First-principles data

compound & symmetry & case & expt. & theory & WF [eV] \\
\hline
CoMn3N4 & C2/m & (101) surface & - & r2SCAN & 3.66 \\
(10-12)-oriented AlB2-type MgB2 surface & No. 191 & - & - & r2SCAN & 3.52 \\
(100)-oriented antifluorite Rh2P surface & - & - & - & r2SCAN & 4.94 \\
(010)-oriented SrAuIn4 surface & No. 63 & - & - & r2SCAN & 4.04 \\
Ba3Ag4Ga4 & Immm & (114) surface & - & r2SCAN & 3.02 \\
(110)-oriented Al3Si surface & No. 221 & - & - & PBEsol & 4.23 \\
(102)-oriented RuBe3 surface & No. 59 & - & - & r2SCAN & 4.73 \\
(221)-oriented alpha-V2C surface & - & - & - & r2SCAN & 3.21 \\
(0001)-oriented CuCrTe2 surface & No. 164 & - & - & r2SCAN & 5.20 \\
(10-10)-oriented 4H-Ge surface & No. 194 & - & Ge (Fd-3m): work function = 4.62 eV (approximate, photoelectric threshold) & r2SCAN & 4.70 \\
Cs2Au6Br & P-3 & (11-21) surface & - & r²SCAN+rVV10 & 3.51 \\
Mg5In6 & C2/m & (010) surface & - & r2SCAN & 3.97 \\
hexagonal WC & P-6m2 & (11-20) surface & WC (P-6m2): work function = 3.6 eV (Richardson value, A = 2.7 A/cm2K2, thermionic emission) & PBEsol & 4.71 \\
(20-21)-oriented Zr2BeB3 surface & No. 191 & - & - & r2SCAN & 4.00 \\
(11-20)-oriented V2Be3Zn surface & No. 194 & - & - & PBEsol & 4.83 \\
(001)-oriented Pt6Si5 surface & No. 11 & - & - & r2SCAN & 5.11 \\
(102)-oriented La2BiO2 surface & No. 139 & - & - & r²SCAN+rVV10 & 3.15 \\
YCu2Si2 & I4/mmm & (102) surface & - & PBEsol & 3.68 \\
(-111)-oriented CuSeF surface & No. 2 & - & - & r2SCAN & 5.56 \\
(100)-oriented Li4CuAgSb2 surface & No. 10 & - & - & r²SCAN+rVV10 & 2.33 \\
(01-12)-oriented Tc3N2 surface & No. 166 & - & - & r2SCAN & 4.77 \\
(110)-oriented beta-LiAg surface & No. 221 & - & - & r2SCAN & 3.40 \\
(011)-oriented ScCuAu surface & No. 63 & - & - & r²SCAN+rVV10 & 3.63 \\
(131)-oriented LiY2S3 surface & No. 12 & - & - & r2SCAN & 2.55 \\